DFT results

ordered Ga$_{0.875}$Al$_{0.125}$As (space group F-43m, cubic), rhodium replacing gallium (Rh$_{\mathrm{Ga}}$), chemically ordered alloy, 4a site, 4 As neighbors, mean bond length 2.46 Å / DD-RSH-CAM / distance from the Rh atom to its nearest neighbour, As (charge -1) 2.35 Å / displacement of the Rh atom from the lattice site (charge -1) 0.11 Å / distance from the Rh atom to its nearest neighbour, As (charge -2) 2.41 Å / displacement of the Rh atom from the lattice site (charge -2) 0.15 Å